{"compound": "(100)-oriented TiTaGe₂Si₂ surface", "space_group": "C2, #5", "system": "6.4 Å film", "method": "PBE", "computed Eg [eV]": 0.00}